Calculated properties

a-InGaZnO (In:Ga:Zn = 2:1:2), Zn atom (neighbours O at 1.91, 1.99, 1.99 and 2.01 Å; nearest metal Zn at 2.83 Å; 3.65 Å from the defect) at interstitial H (charge +1; as a hydroxyl; nearest metals Zn at 2.5 Å, Zn at 2.5 Å, Zn at 2.5 Å, In at 2.6 Å and In at 2.7 Å); HSE06 on r2SCAN geometries (remark: such values missed their lab check; a learned potential made the glass; the structure isn't a minimum in HSE06); nuclear quadrupole coupling constant C_Q of ⁶⁷Zn: 16.5 MHz; quadrupolar asymmetry: 0.74
a-InGaZnO (In:Ga:Zn = 1:1:4), Zn atom (bonded to 4 O; 3.13 Å from the defect) at interstitial H (charge -1; as a hydroxyl; nearest metals In at 2.5 Å, Zn at 2.7 Å, Zn at 2.7 Å, Zn at 2.7 Å and Zn at 2.7 Å); LAK on r2SCAN geometries (remark: such values missed their lab check; a learned potential made the glass; metals trap two of the electrons, and in HSE06 such forms are almost never as stable as charge +1; includes a lasting rearrangement of the glass); nuclear quadrupole coupling constant C_Q of ⁶⁷Zn: 35.8 MHz
amorphous InGaZnO₄ cooled from the melt at 3 K/ps, Zn atom (bonded to 4 O at 1.98 to 2.00 Å), pristine, quenched model 7; DFT (r2SCAN) (remark: such values missed their lab check; a learned potential made the glass); nuclear quadrupole coupling constant C_Q of ⁶⁷Zn: -13.4 MHz; quadrupolar asymmetry: 0.82
amorphous indium-zinc oxide (1:1 In:Zn), Zn atom (bonded to 4 O; 3.92 Å from the defect) at interstitial H (charge -1; as H on metal; nearest metals Zn at 1.7 Å, Zn at 1.8 Å, In at 2.8 Å, Zn at 2.9 Å and Zn at 3.1 Å); DFT (r2SCAN) (remark: such values missed their lab check; a learned potential made the glass; usually not the lowest form at this charge); nuclear quadrupole coupling constant C_Q of ⁶⁷Zn: 24.8 MHz; quadrupolar asymmetry: 0.62
a-InGaZnO (In:Ga:Zn = 1:3:6), Zn atom (bonded to 4 O; 3.71 Å from the defect) at an O vacancy holding one H (charge -1; as H on metal; the missing O was bonded to 1 In, 1 Ga and 2 Zn; nearest metals Ga at 1.9 Å, Zn at 2.0 Å, Zn at 2.3 Å, In at 2.9 Å and Zn at 3.5 Å); DFT (r2SCAN) (remark: such values missed their lab check; a learned potential made the glass; it may ionize in a larger cell; metals trap two of the electrons, and in HSE06 such forms are almost never as stable as charge +1); nuclear quadrupole coupling constant C_Q of ⁶⁷Zn: -14.7 MHz; quadrupolar asymmetry: 0.70
a-InGaZnO (In:Ga:Zn = 1:1:2), Zn atom (bonded to 4 O; 3.37 Å from the defect) at interstitial H (charge -1; as a hydroxyl; nearest metals Ga at 2.3 Å, Zn at 2.4 Å, Zn at 2.5 Å, Zn at 2.5 Å and In at 3.1 Å); DFT (r2SCAN) (remark: such values missed their lab check; a learned potential made the glass; it may ionize in a larger cell; metals trap two of the electrons, and in HSE06 such forms are almost never as stable as charge +1); nuclear quadrupole coupling constant C_Q of ⁶⁷Zn: -18.4 MHz; quadrupolar asymmetry: 0.35
amorphous indium-zinc oxide (1:3 In:Zn), Zn atom (bonded to 4 O; 2.36 Å from the defect) at interstitial H (charge -1; as a hydroxyl; nearest metals In at 2.3 Å, Zn at 2.4 Å, Zn at 2.6 Å, In at 2.7 Å and Zn at 2.7 Å); DFT (r2SCAN) (remark: such values missed their lab check; a learned potential made the glass; it may ionize in a larger cell; metals trap two of the electrons, and in HSE06 such forms are almost never as stable as charge +1); nuclear quadrupole coupling constant C_Q of ⁶⁷Zn: 17.4 MHz; quadrupolar asymmetry: 0.85
a-InGaZnO (In:Ga:Zn = 2:1:3), Zn atom (bonded to 4 O at 1.91 to 2.00 Å), pristine, quenched model 1; DFT (r2SCAN) (remark: such values missed their lab check; a learned potential made the glass); nuclear quadrupole coupling constant C_Q of ⁶⁷Zn: -10.0 MHz; quadrupolar asymmetry: 0.79
a-InGaZnO (In:Ga:Zn = 5:1:6), Zn atom (bonded to 4 O; 2.25 Å from the defect) at an O vacancy (charge +2; the missing O was bonded to 2 In and 2 Zn; nearest metals In at 2.2 Å, Zn at 2.2 Å, Zn at 2.2 Å, In at 2.3 Å and Zn at 3.6 Å); HSE06 on r2SCAN geometries (remark: such values missed their lab check; a learned potential made the glass; includes a lasting rearrangement of the glass); nuclear quadrupole coupling constant C_Q of ⁶⁷Zn: 21.6 MHz
amorphous indium-zinc oxide (2:1 In:Zn), Zn atom (bonded to 4 O at 1.98 to 2.05 Å), pristine, quenched model 2; HSE06 on r2SCAN geometries (remark: such values missed their lab check; a learned potential made the glass); nuclear quadrupole coupling constant C_Q of ⁶⁷Zn: -15.6 MHz
amorphous indium-zinc oxide (1:5 In:Zn), Zn atom (with a share of the trapped electrons; neighbours O at 1.91, 1.97 and 2.32 Å; nearest metal Zn at 2.48 Å; 4.25 Å from the defect) at interstitial H (charge -1; as a hydroxyl; nearest metals Zn at 2.4 Å, Zn at 2.5 Å, In at 2.6 Å, Zn at 2.7 Å and In at 2.9 Å); LAK on r2SCAN geometries (remark: such values missed their lab check; a learned potential made the glass; it may ionize in a larger cell; metals trap two of the electrons, and in HSE06 such forms are almost never as stable as charge +1); nuclear quadrupole coupling constant C_Q of ⁶⁷Zn: 33.5 MHz; quadrupolar asymmetry: 0.40
a-InGaZnO (In:Ga:Zn = 2:1:1), Zn atom (bonded to 4 O at 1.89 to 2.07 Å) (the lower in coupling of 2 such), pristine, quenched model 7; DFT (r2SCAN) (remark: such values missed their lab check; a learned potential made the glass); nuclear quadrupole coupling constant C_Q of ⁶⁷Zn: 23.1 MHz; quadrupolar asymmetry: 0.55
amorphous gallium-zinc oxide (1:2 Ga:Zn), Zn atom (bonded to 4 O; 3.53 Å from the defect) at an O vacancy holding one H (charge +1; as H on metal; the missing O was bonded to 4 Zn; nearest metals Zn at 1.8 Å, Zn at 2.0 Å, Zn at 2.5 Å, Zn at 3.0 Å and Ga at 3.0 Å); HSE06 on r2SCAN geometries (remark: such values missed their lab check; a learned potential made the glass); nuclear quadrupole coupling constant C_Q of ⁶⁷Zn: 14.1 MHz
amorphous gallium-zinc oxide (1:5 Ga:Zn), Zn atom (bonded to 4 O; 3.74 Å from the defect) at an O vacancy holding two H (charge 0; as two H on metals; the missing O was bonded to 4 Zn; nearest metals Zn at 1.7 Å, Zn at 1.8 Å, Zn at 2.8 Å, Zn at 2.9 Å and Zn at 3.7 Å); HSE06 on r2SCAN geometries (remark: such values missed their lab check; a learned potential made the glass; the sign means little, as η is near 1); nuclear quadrupole coupling constant C_Q of ⁶⁷Zn: -22.2 MHz
a-InGaZnO (In:Ga:Zn = 5:1:3), Zn atom (bonded to 4 O at 1.94 to 2.11 Å), pristine, quenched model 3; HSE06 on r2SCAN geometries (remark: such values missed their lab check; a learned potential made the glass); nuclear quadrupole coupling constant C_Q of ⁶⁷Zn: 15.0 MHz